With vdW-DF2, we obtain for OsO4/Cu(111), clean surface (coverage 1.14 per nm², intact) a shortest bond from adsorbate Os to surface Cu of 2.88 Å.